Simulation summary

DD-PBE0 on HSE06 geometries gives the (Pt$_{Si}$–C$_{i}$) defect complex in Si-I (charge +1, spin 1/2, about Cs symmetry, nucleus: Si with 4 Si at 2.32 to 2.36 Å, 3.29 Å from the atom with the most spin, mean of 2 alike) an integrated spin magnetization in the atom's Voronoi volume of 0.044 electrons.